Task: estimate the rev-vdW-DF2 result for the reaction IrF* + H* → Ir* + HF* on Ir(100) (remark: this method missed its lab check; the saddle is only one stage's, and another may be higher; DFT didn't follow the whole path; the top lies below the separated reactants or products).
Answer: ETS − EIS, with the reactants adsorbed separately as the initial state 1.44 eV

Task: estimate the r2SCAN+rVV10//rev-vdW-DF2 result for the surface reaction ZrI4* + AlCl2* → AlCl2I* + ZrI3* on Al-terminated D0_23-ZrAl3(110) (remark: the same calculation in rev-vdW-DF2 missed its lab check).
Answer: ETS − EIS, with the reactants adsorbed separately as the initial state 0.44 eV

Q: What does rev-vdW-DF2 give for the step in which adsorbed CH3C(O)CHCCCH and adsorbed O react to give adsorbed CH2C(O)CHCCCH and adsorbed OH on Rh(100) (remark: this method missed its lab check)?
A: The ETS − EIS, with the reactants adsorbed separately as the initial state is 0.84 eV.

Task: estimate the optB88-vdW//rev-vdW-DF2 result for the reaction IrF6* + Si* → IrF5* + SiF* on Si-terminated IrSi(011) (axes b < a < c) precovered with 7.6 Si per nm² (simulation cell of 1.57 nm² in the surface plane) (remark: the same calculation in rev-vdW-DF2 missed its lab check on clean surfaces' barriers; the surface itself rearranges; an adsorbed state may be short-lived; it may split as it lands; only an estimate, as no saddle converged; the top lies below the separated reactants or products).
Answer: ETS − EIS, with the reactants adsorbed separately as the initial state -0.27 eV

Q: What does rev-vdW-DF2 give for the reaction H2* + Cl* → HCl* + H* on Al/Cu-terminated θ-CuAl2(101) (remark: this method missed its lab check)?
A: The ETS − EIS, with the reactants adsorbed separately as the initial state is 1.25 eV.

Task: estimate the r2SCAN+rVV10//rev-vdW-DF2 result for the reaction Ru(tmm)(CO)3* + O* → Ru(CO)3* + CH2C(CH2)CH2O* on Ru(10-11) (tmm: trimethylenemethane) (remark: the same calculation in rev-vdW-DF2 missed its lab check; only an estimate, as no saddle converged).
Answer: ETS − EIS, with the reactants adsorbed separately as the initial state 1.79 eV

Q: What does RPBE//rev-vdW-DF2 give for the reaction MoO2Cl2* + B* → MoO2Cl* + BCl* on Mo(110) precovered with 23.2 B per nm² (1.12 nm² cell) (remark: the barrier may be far too high, as the path may not begin at the reactant's lowest pose)?
A: The ETS − EIS, with the reactants adsorbed separately as the initial state is 1.23 eV and the transition-state energy relative to that on the clean surface, both referenced to the gas phase is 1.73 eV.

Task: estimate the optB88-vdW//rev-vdW-DF2 result for the reaction Ni(Me-amd)* + H* → Ni* + HMe-amd* on Al-terminated Ni2Al3(10-11) (HMe-amd: N,N'-dimethylacetamidine, Me-amd: N,N'-dimethylacetamidinate) (remark: the same calculation in rev-vdW-DF2 missed its lab check).
Answer: ETS − EIS, with the reactants adsorbed separately as the initial state 1.68 eV